Computed values

1. triclinic potassium lithium indium oxide K2Li3InO4 in P-1, #2: HSE06 hybrid DFT calculated band gap Eg 4.17 eV
2. triclinic potassium vanadium fluoride K5V3F20 in P-1, #2: r2SCAN+rVV10 ρ 2.94 g/cc, crystal binding energy relative to isolated atoms 4.40 eV/atom
3. NaBaLuF6 in P312: r2SCAN meta-GGA mean atomic volume 17.9 Å^3/atom
4. cubic ScIr2In intermetallic in Fm-3m, #225: DFT (PBEsol) mean atomic volume 16.2 Å^3/atom